crystal  space group  case  functional  result
Li2RhGa  F-43m  under biaxial strain of +1.2% in the (001) plane  GW (G0W0 from PBEsol)  density of states N(E) averaged over approximately E_F ± 0.2 eV 0.343 states/eV per atom; ⟨v_F⟩ 7.484 10⁵ m/s
Ga2Al2N3P  R3m  -  GGA-PBEsol  density of states N(E) averaged over approximately E_F ± 0.2 eV 0.118 states/eV per atom